Simulation summary

Task: estimate the r2SCAN+SOC result for silver incorporated on the magnesium sublattice (AgMg) in Bi1 Mg2 Pd1 (P4/mmm) (1 out of 16).
Answer: density of states within about 0.4 eV of the Fermi energy 0.340 states/eV per atom

Task: estimate the rev-vdW-DF2 result for a neutral palladium antisite on the gallium site (PdGa) in Ag1 Ga2 Pd2 Sc1 (P-3m1) (36 atoms per supercell).
Answer: density of states within about 0.4 eV of the Fermi energy 0.449 states/eV per atom

Task: estimate the PBEsol result for a neutral vanadium antisite on the tantalum site in C5 Nb1 Ta2 V2 (R-3m) (40 atoms per supercell) (remark: doubtful: the cells may differ in a second way, such as a distortion that only some of them made, so their differences needn't come from the stated change).
Answer: density of states within about 0.4 eV of the Fermi energy 0.416 states/eV per atom

Task: estimate the OFR2 result for Pt substituting for Al in B2 IrAl (Pm-3m) (1 in 16).
Answer: density of states within about 0.4 eV of the Fermi energy 0.268 states/eV per atom